We ran ωB97X-D3(BJ) on the transition state of the gas-phase abstraction BBr3 + SiH3 → BBr2 + SiH3Br (doublet path) and found that its breaking B–Br bond length is 2.53 angstrom, its Mayer bond order of the breaking B–Br bond is 0.34, its incipient Si–Br bond distance is 2.27 angstrom and its Mayer's bond order for the nascent silicon-bromine bond is 0.97. We ran PBE0-D3(BJ) on gaseous BBr3(NMe3) and found that its B-Br bond length (central atom to ligand) is 2.004 angstrom, its B-N bond length (central atom to ligand) is 1.637 angstrom, its partial charge on the central B from IAO population analysis is -0.01 e and its q$_{Bader}$(B), central atom is 1.64 e. We ran ωB97X-D3(BJ) on the reactant complex of the gas-phase protolysis BBr3 + N2H4 → BBr2NHNH2 + HBr (singlet) and found that its length of the B–Br bond that is cleaved in the reaction is 1.99 angstrom, its Mayer bond order for the boron–bromine bond that undergoes cleavage in the reaction is 1.16, its length of the H–N bond that is cleaved in the reaction is 1.02 angstrom, its Mayer bond order for the hydrogen–nitrogen bond that undergoes cleavage in the reaction is 0.97, its B–N distance (bond formed in the reaction) is 1.60 angstrom and its boron-nitrogen bond order from Mayer analysis for the bond that the reaction forms is 0.94. We ran ωB97X-D3(BJ) on the transition state for the gas-phase ligand-exchange reaction BBr$_3$ + SiH$_3$N(CH$_3$)$_2$ → BBr$_2$N(CH$_3$)$_2$ + SiH$_3$Br (singlet reaction channel) and found that its breaking B–Br bond length is 2.28 angstrom, its Mayer bond order of the breaking B–Br bond is 0.58, its breaking Si–N bond length is 2.22 angstrom, its Mayer bond order of the breaking Si–N bond is 0.42, its incipient B–N bond distance is 1.51 angstrom and its Mayer's bond order for the nascent boron-nitrogen bond is 1.01.